Task: estimate the ωB97X-D3(BJ) result for the transition state of the gas-phase oxidative addition Rh(EtCp) + H2O → RhH(EtCp)(OH) (singlet path).
Answer: magnitude of ν_imag 1204 cm-1 and Σq_Hirshfeld (atoms of reactant 1) 0.17 e

Q: What does PBEsol on HSE06 geometries give for a complex of vanadium on the silicon site and chlorine on the carbon site in 4H-SiC (4H polytype, charge -1, spin 3/2, on the hexagonal site of C and the hexagonal site of Si, about Cs symmetry, nucleus: Cl with 2 Si at 2.19 to 2.20 Å and 1 V at 2.34 Å, part of the defect, 2.34 Å from the atom with the most spin) (remark: the isotropic part lacks core polarization; in a test radical the isotropic part was over 25% off the all-electron value)?
A: The ³⁵Cl isotropic hyperfine coupling constant is 7.40 MHz and the ³⁵Cl dipolar hyperfine constant T (A∥ = a_iso + 2T) is 0.94 MHz.

Task: estimate the r²SCAN result for a Ga atom (bonded to 4 O; 2.86 Å from the defect) at an O vacancy holding one H (charge +1; as H on metal; the missing O was bonded to 2 Ga and 1 Zn; nearest metals Ga at 1.7 Å, Zn at 2.0 Å, Ga at 2.9 Å, Zn at 3.1 Å and Ga at 3.4 Å) in a-GaZnO (Ga:Zn = 1:5) (remark: such values missed their lab check; a learned potential made the glass).
Answer: quadrupole interaction constant C_Q of the ⁷¹Ga nucleus -18.3 MHz and ηQ 0.02

Q: What does PBEsol ΔSCF on r2SCAN+rVV10 geometries give for an O atom (in C4H10AlO; bonded to C and Al, and to Zn of the surface) of the adsorbed product of the step AlMe2(OiPr) → AlMe(OiPr)* + Me* on bare wurtzite ZnO(10-10) surface (adsorbed at a surface density of 0.75 × 10¹⁴ per cm²) (remark: not checked against measurements; the product may have lower forms)?
A: The chemical shift ΔEb of the O 1s photoelectron line, taking O attached to C and Al in gas-phase AlMe₂(OiPr) as zero is 0.03 eV.

Task: estimate the rev-vdW-DF2 on r2SCAN+rVV10 geometries result for one N2 molecule in Nb2O5 in the amorphous state (lowest-energy solute site in one amorphous cell, centred 1.13 Å from the nearest atom of the solute-free host, minimum solute–host separation r(N–O) = 2.66 Å) (remark: not checked against measurements; a learned potential made the glass; bonds of the glass change; the energy may include a settling of the glass).
Answer: E_sol (vs. free gas, < 0 if bound) -0.33 eV

Q: What does r²SCAN give for the nitrogen self-interstitial in AlN (charge -3, Cs symmetry, atom: the defect's N, with 5 Al as neighbours)?
A: The Einstein frequency along the stiffest axis (all other atoms fixed) is 809 cm-1, the Einstein-oscillator wavenumber ν̃_E for one atom vibrating along its second-stiffest axis in an otherwise rigid lattice is 610 cm-1 and the single-atom vibrational frequency in the softest direction with all other atoms frozen is 579 cm-1.

Task: estimate the r2SCAN+rVV10//rev-vdW-DF2 result for the reaction Ru(EtCp)(dmpd)* + O* → Ru(CH3C(CH2)CHC(CH2)CH2)(EtCp)* + OH* on Ru(10-15) precovered with 5.9 O per nm² (1.69 nm² cell, dmpd: 2,4-dimethylpentadienyl) (remark: the same calculation in rev-vdW-DF2 missed its lab check on clean surfaces' barriers; the layer rearranges into a higher form than its reference, and a lower one may exist; the barrier may be far too high, as the path may not begin at the reactant's lowest pose; the search may have missed a lower arrangement of the layer).
Answer: energy barrier measured from the isolated adsorbed reactants 2.29 eV

Task: estimate the HSE result for interstitial Mn in MgZnSe2 (space group P-4m2) (an ordered alloy) (remark: a lower state may be missing; a further charge may be stable; this method missed its lab check).
Answer: highest stable defect charge state 2 e and minimum stable charge q_min 0.00 e

Q: What does DD-PBE0 on HSE06 geometries give for a complex of a copper interstitial and calcium on the aluminum site in sapphire (Al2O3) (charge -1, spin 1/2, about C3 symmetry, nucleus: O with 4 Al at 1.83 to 2.02 Å, 4.82 Å from the atom with the most spin, mean of 3 alike) (remark: this charge is never the stable one)?
A: The a_iso(¹⁷O) is -4.65 MHz, the anisotropic ¹⁷O hyperfine coupling constant b (A∥ = a + 2b) is -0.30 MHz, the ¹⁷O quadrupolar coupling constant CQ is 2.13 MHz and the atomic spin population (Voronoi partitioning) is 0.002 electrons.

Q: What does r2SCAN ΔSCF on r2SCAN+rVV10 geometries give for a surface Hf atom (bonded to 6 O, and to F of the adsorbate; 1.2 Å below the adsorbate-free surface's top heavy atom) beside reacted MoF6 (split into F4Mo (on Hf and O) and 2 × F (on Hf)) on clean monoclinic HfO2(001) slab (adsorbed at a surface density of 0.95 × 10¹⁴ per cm²) (remark: its lab check passed, but had no case like this; the surface is metastable, as it has a lower form; other products may be lower; less sure for a transition metal in a compound)?
A: The Hf 4f7/2 chemical shift referenced to the substrate's own Hf 4f7/2 line is 0.42 eV, the initial-state contribution to the Hf 4f7/2 core-level shift relative to the substrate peak is 0.25 eV and the final-state relaxation term in BE(Hf 4f7/2) − BE(substrate Hf 4f7/2) is 0.17 eV.

Q: What does optB88-vdW//rev-vdW-DF2 give for Si3H8(ads) → SiH3SiHSiH3(ads) + H(ads) on Si-terminated NbSi2(10-12), CH3-precovered at 7.8 nm⁻² (in-plane cell area 1.53 nm²) (remark: the same calculation in rev-vdW-DF2 missed its lab check on clean surfaces' barriers; the barrier may be too high, as the path starts above the reactants' lowest state; the surface itself rearranges; the layer rearranges into a higher form than its reference, and a lower one may exist; may include a further rebuilding of the surface; it binds differently on the clean surface)?
A: The transition-state energy relative to that on the clean surface, both referenced to the gas phase is 1.84 eV.

Q: What does r2SCAN on HSE06 geometries give for a complex of selenium at a substitutional site and gold at a substitutional site in Si (charge +1, spin 1, about C3v symmetry, nucleus: Si with 4 Si at 2.35 to 2.36 Å, 5.92 Å from the atom with the most spin, mean of 6 alike) (remark: the ground state is unsure; the isotropic part lacks core polarization)?
A: The ²⁹Si isotropic hf coupling (Axx + Ayy + Azz)/3 is -12.9 MHz and the silicon-29 dipolar hyperfine coupling constant (A∥ − A_iso)/2 is -2.37 MHz.

Task: estimate the r2SCAN+rVV10//rev-vdW-DF2 result for atomic H adsorbed on Si-terminated CoSi2(111) precovered with 3.4 (EtCp) per nm² (1.49 nm² cell) (remark: the same calculation in rev-vdW-DF2 missed its lab check on clean surfaces; the layer has a lower arrangement that the search missed; the clean surface's cell may differ in width).
Answer: adsorption energy difference from the bare surface (positive if weaker) -0.18 eV

Task: estimate the r2SCAN ΔSCF result for an In atom (neighbours O at 2.02, 2.07, 2.17, 2.18 and 2.24 Å; nearest metal Ga at 3.08 Å; 3.07 Å from the defect) at an O vacancy (charge +2; the missing O was bonded to 1 In and 2 Ga; nearest metals Ga at 2.4 Å, In at 2.5 Å, Ga at 2.5 Å, In at 3.1 Å and Ga at 3.6 Å) in a-InGaO (In:Ga = 1:2) (remark: not checked against measurements; a learned potential made the glass; includes a lasting rearrangement of the glass; without the cell's charged background, about 0.2 eV higher per unit of positive charge).
Answer: In 3d core-level shift (CLS) from the mean In binding energy in the pristine film 0.03 eV

Task: estimate the optB88-vdW//rev-vdW-DF2 result for Al(CH3)2Cl2 on the Al-terminated (10-11) surface of Ni2Al3 (remark: the same calculation in rev-vdW-DF2 missed its lab check).
Answer: formation energy w.r.t. Al(s) + CH4(g) + HCl(g) + H2(g) -3.71 eV

Task: estimate the PBEsol + non-self-consistent spin-orbit coupling on rescaled r2SCAN geometries result for a substrate-free layer, 0.48 nm thick, parallel to the (110) plane of ZrSi2 (space group Cmcm) ([1-10] transport at 300 K, 8-atomic-layer slab with two Si-terminated surfaces, each cleaved 0.37 Å above the underlying Si layer) (remark: not checked against measurements; partly reconstructed from the ideal cut).
Answer: ballistic conductance per unit width 1.76 G₀/nm, Sharvin conductance per unit cross section GSh/A 0.288 ×10¹⁵ S/m², ballistic G/A as a fraction of the bulk value 1.19 and conductivity ratio σ/σ_bulk assuming equal, constant relaxation times 1.15

Task: estimate the PW6B95-D3(BJ)//ωB97X-D3(BJ) result for the gas-phase formation of SiH(NH2)3 and HCl from SiHCl(NH2)2 and NH3 by protonolysis (remark: the same calculation in ωB97M-V missed its lab check on activation energies).
Answer: enthalpy of the singlet transition state for step 1 of 2 relative to the separated reactants at 298 K 20.1 kJ mol⁻¹

Q: What does HSE06 on r2SCAN geometries give for an O atom (bonded to 1 Ga and 3 Zn; 2.95 Å from the defect) at an O vacancy (charge +2; the missing O was bonded to 1 Ga and 3 Zn; nearest metals Zn at 2.3 Å, Zn at 2.8 Å, Zn at 3.3 Å, Zn at 3.3 Å and Zn at 3.6 Å) in a-GaZnO (Ga:Zn = 1:2) (remark: such values missed their lab check; a learned potential made the glass; includes a lasting rearrangement of the glass)?
A: The ¹⁷O quadrupolar coupling constant C_Q is -1.86 MHz.

Task: estimate the ωB97X-D3(BJ) result for the gas-phase TS for protolytic formation of Ta(CH3S)Cl4 from TaCl5 and CH3SH with release of HCl (reaction path with spin multiplicity 1).
Answer: magnitude of ν_imag 302 cm-1 and Σq_Hirshfeld (atoms of reactant 1) -0.04 e

Task: estimate the HSE result for a Si atom (bonded to 4 Si at 2.34 to 2.36 Å; 3.8 Å from the defect's centre; 6.5 Å into the Si from the other interface) at a Si vacancy (charge -1; spin moment 1 μB; 8.6 Å into the Si from the interface) in a stack of SiO2 on (110)-oriented Si (remark: one small model of the interface).
Answer: q_Si (IAO, ground state) 0.01 e

Q: What does harmonic transition-state theory on optB88-vdW//rev-vdW-DF2 give for the reaction [CH3][N]1[Si]2[N]([CH3])[C]12[CH3]* → cyclo[C(CH3)(NCH3)N(CH3)Si]* on Ni/Si-terminated NiSi(010) (axes b < a < c) (remark: the same calculation in rev-vdW-DF2 missed its lab check on barriers; a bond is so stretched that an adsorbate may be little more than its pieces; further bonds break past the saddle)?
A: The log10(k_rev/s⁻¹) at 300 °C is 13.1.

Task: estimate the PBEsol ΔSCF on r2SCAN+rVV10 geometries result for a C atom (in C2H6ClO3Si; bonded to 3 H and O) of the adsorbed product of the step O-SiMe2Cl* + O3 → O-SiMeCl(OOOMe)* (earlier: SiMe2Cl2 binds at O-H and loses Cl as HCl) on silanol-terminated SiO2 (α-cristobalite, (101) face) with 4.9 single ≡Si–OH sites per nm² (adsorbed at a surface density of 0.61 × 10¹⁴ per cm²) (remark: not checked against measurements; the product may have lower forms).
Answer: core-level C 1s binding-energy shift (relative to C bonded to 3 H and Si in gaseous SiMe2Cl2) 1.64 eV

Q: What does ωB97X-D3(BJ) give for an intermediate of the gas-phase silylation RhCl(PF3)2 + SiHCl3 → Rh(SiCl3)(PF3)2 + HCl (singlet, whose only reacting bonds are the old Rh-Cl and the new Rh-Si)?
A: The distance between the Rh and Cl atoms whose bond is broken in the reaction is 2.32 Å, the Mayer bond order (MBO) of the Rh–Cl bond cleaved during the reaction is 0.84, the distance between the H and Si atoms whose bond is broken in the reaction is 2.09 Å, the Mayer bond order (MBO) of the H–Si bond cleaved during the reaction is 0.19, the r_Rh–Si (bond formed during the reaction) is 2.24 Å and the Mayer bond order for the rhodium–silicon bond established in the course of the reaction is 1.05.

Task: estimate the BEEF-vdW on rev-vdW-DF2 geometries result for an ordered monolayer of the carboxylic acid C19H38O2 (R-COOH → RCOO* + ½ H2, R = octadecyl) on clean W(110) (4.72 molecules/nm², 1 per cell) (remark: not checked against measurements; a carboxylate has bent over, and binds through its carbon too).
Answer: reaction energy per molecule relative to the uncoated surface and gas-phase molecules (negative = favorable) -2.79 eV